## Fe(SCN)2 (C2/m), compare: mixture
PBEsol against the same mixture relaxed again results
formation energy with respect to competing phases (PBEsol): 439 meV atom⁻¹

## (11-3) monoclinic Nd2MgTiO6 surface (P21/c, No. 14)
r2SCAN results
surface energy per unit area: 1.3 J m⁻²

## hexagonal FeNi6B3 (P63mc, No. 186)
PBEsol results
incompressibility: 247 GPa

## YPtGe (Pnma)
r2SCAN results
volume per atom: 19 Å3/atom

## monoclinic Ge2MoS7 (C2/m, No. 12)
r2SCAN+rVV10 results
crystal density: 3.49 g/cm³
decomposition energy (negative if stable): 194 meV atom⁻¹
cohesion energy: 3.91 eV/atom

## triclinic InNbO3 (P-1, No. 2)
r2SCAN results
volume per atom: 14 Å3/atom

## monoclinic GaMo3N5 (Cm, No. 8)
r2SCAN+rVV10 results
volume per atom: 10 Å3/atom

## Mn2CuZn (P4mm)
r2SCAN results
incompressibility: 102 GPa

## tetragonal CsMnTe2 (I-4m2, No. 119)
HSE06 results
calculated VBM–CBM gap: 0.0 eV

## rhombohedral Mg2ZnO3 (R3m, No. 160)
HSE06 results
calculated smallest direct gap: 3.79 eV

## monoclinic Ni3Ga2Sb4 (P21/m, No. 11)
r2SCAN+rVV10 results
ΔEf: -0.2 eV/atom

## orthorhombic CaV4CoInSi (Pmm2, No. 25)
r2SCAN results
volume per atom: 17 Å3/atom

## (001) orthorhombic MnFeCo2 surface (Pmm2, No. 25)
r2SCAN results
surface energy per unit area: 2.2 J m⁻²

## YCrMoN4 (Pc)
r2SCAN results
largest local moment: 2.29 μ_B
saturation magnetisation μ_0M_s: 0.00 T
FM stabilisation energy against the most favourable competing order: -23 meV per magnetic atom

## (110) monoclinic Y6FeNi surface (P21/m, No. 11)
r2SCAN results
surface energy per unit area: 1.1 J m⁻²

## FeRu2Pd (P-6m2)
r2SCAN results
E(lowest collinear) − E(noncollinear): 0.0 meV per magnetic atom
non-collinear energy gain ΔE at fixed cell and atomic positions: 0.0 meV per magnetic atom
noncoplanar stabilization energy relative to the most stable coplanar or collinear spin configuration: 0.0 meV per magnetic atom
energy gain of the lowest magnetic state found (collinear or noncollinear) over the trial's own order: 0.0 meV per magnetic atom
net moment per magnetic atom from an unconstrained noncollinear calculation: 0.00 μ_B
magnetisation with non-collinear order allowed: 0.00 T